{"compound": "Ge(100)(2×1) with every dimer capped by SH on one atom and H on the other, the SH groups all on the same side of the row", "system": "recoil ejection of GeH from the surface, COM kick to GeH along the outward normal, 3 Ge-Ge bonds to slab, group's Ge at depth 2.34 Å from topmost atom, A_cell = 1.28 nm², T = 0 K", "method": "r2SCAN meta-GGA", "remark": "Bader's method divides the host's own bonds unreliably", "q_Bader of the kicked Ge (before the kick) [e]": 0.30, "mean Bader charge ⟨q_Ge⟩ of its bonding partners before the recoil [e]": 0.11}